According to r2SCAN+rVV10, a surface Ru atom (bonded to 2 H and 9 Ru; level with the adsorbate-free surface's top heavy atom; one of 3 alike) beside reacted 1,3-dimethylimidazol-2-ylidene (turned into C5H9N2 (with H from the slab, with no bond to the surface)) on Ru(0001), with a full layer of H in fcc hollows (coverage 0.99 per nm²) (remark: other products may be lower) has a bonded Ru–H distance of 1.88 angstrom, a d_min(Ru–Ru) of 2.59 angstrom and an upper end of the Ru–Ru bond-length range of 2.72 angstrom.